Simulation summary

Electron transport in Na₃TlO₂ (space group Pnma, No. 62) was studied in r²SCAN+SOC, where its thermopower S with 1e+18 carriers/cm³ at 300 K equals -533 uV/K, its thermopower S with 1e+19 carriers/cm³ at 300 K equals -336 uV/K, its thermopower S with 1e+20 carriers/cm³ at 300 K equals -153 uV/K and its thermopower S with 1e+21 carriers/cm³ at 300 K equals -30 uV/K.
Within HSE06+SOC, holes in the valence band of andalusite-type Al₂GeO₅ is found to have a thermopower S with 1e+18 carriers/cm³ at 900 K of 784 uV/K, a thermopower S with 1e+19 carriers/cm³ at 900 K of 586 uV/K, a thermopower S with 1e+20 carriers/cm³ at 900 K of 388 uV/K and a thermopower S with 1e+21 carriers/cm³ at 900 K of 191 uV/K.
Within r2SCAN, DyBi₂O₄Br (space group P4/mmm, No. 123) is found to have an average on-site harmonic force constant for dysprosium of 188 N/m, an average on-site harmonic force constant for bismuth of 216 N/m, an average on-site harmonic force constant for oxygen of 157 N/m and an average on-site harmonic force constant for bromine of 36 N/m.
β-mercuric iodate was studied in r²SCAN+rVV10 and r²SCAN, where its elastic tensor component C11 equals 68.0 GPa, its elastic tensor component C12 equals 42.6 GPa, its elastic tensor component C13 equals 31.6 GPa, its elastic tensor component C22 equals 69.5 GPa, its elastic tensor component C23 equals 37.3 GPa and its elastic tensor component C33 equals 68.1 GPa.